Calculations on Na3(NH2)2Br [P-1] with HSE06+D3 yield a calculated minimum direct band gap of 3.74 eV, a mass density of 2.33 g/cm³ and a decomposition energy (negative if stable) of 21 meV atom⁻¹.
Calculations on KTaWO₆ [Ima2] with HSE06 yield a calculated minimum direct band gap of 4.99 eV and a calculated band gap with SOC of 4.70 eV.
With HSE06, we obtain for LiSb₅S₈ [P1̄] a calculated minimum direct band gap of 1.89 eV and a calculated band gap with SOC of 1.76 eV.
With HSE06, we obtain for Al₃PS₃ [Cm] a calculated minimum direct band gap of 2.70 eV.
With r2SCAN+D4, we obtain for Al₂CF₂ [P3̄m1] a calculated minimum direct band gap of 4.49 eV.
With HSE06, we obtain for BiTaNF5 [P21/m] a calculated minimum direct band gap of 4.13 eV and a calculated band gap with SOC of 3.65 eV.
With r²SCAN, we obtain for Cs₅TaCu₂P₄ [P2₁/c] a calculated minimum direct band gap of 1.00 eV.
With r2SCAN+U, we obtain for La₇Mo₇O₃₀ [R3̄] a calculated minimum direct band gap of 1.12 eV.